Computed values

formula & system & theory & remark & Arrhenius activation energy of the reaction from the adsorbed state at 250 °C [eV] & log10(k/s⁻¹) from the adsorbed state at 250 °C & decadic logarithm of the reverse reaction rate constant, k in s⁻¹, at 250 °C & Arrhenius activation energy of the gaseous product's desorption step, 250 °C [eV] & 250 °C desorption rate constant of the gaseous product, as log10(k/s⁻¹) & log10 of the reaction probability per impingement at T = 250 °C \\
\hline
O-bound bis(tert-butylimido)(dimethylamido)molybdenum fragment from the reaction of Mo(NtBu)2(NMe2)2 with surface O-H (byproduct HNMe2) on amorphous SiO2 having 4.1 OH per nm² & reaction Mo(NtBu)2(NMe2)* + H2 → MoH(NtBu)2* + HNMe2, 1.45 nm² periodic slab, gas held at 10 Pa & transition-state theory on ωB97M-V//r2SCAN+rVV10 & not checked against measurements; one patch of a glass that a learned potential made; the slab has a lower form & 1.32 & -2.5 & -1.2 & 0.90 & 8.7 & -15.1 \\